Compound, Symmetry, Functional, Remark, Energy of formation [eV per atom]
Ru2RhAl3, Cmmm, PET-OMat-S (machine-learned potential), -, -0.81
Zr2Co2NiIr, C2/m, r2SCAN, -, -0.42
HfLiNi, I4mm, PBEsol, -, -0.05
NbWSbP, Imm2, r2SCAN+D3(BJ)-ATM, -, -0.27
KMg2Cd2Bi3, R-3m, PBEsol, -, -0.21
TiWMoSi6, Fmm2, r2SCAN, -, -0.39
HgGeS, P3m1, LDA, doubtful: it relaxed to a cell whose proportions differ from the given one's by over 8%, -0.25
TiGa, Cmcm, r2SCAN, -, -0.50
TaVMo2, C2/m, r2SCAN+D3(BJ)-ATM+SOC, -, -0.07
ZnAl4Si, I41/amd, BLYP, doubtful: it includes the strain energy of another functional's geometry, 0.04
InClBr2, Cm, LDA, doubtful: it includes the strain energy of another functional's geometry, -1.18
GaAsTe2, R-3m, WC, -, -0.09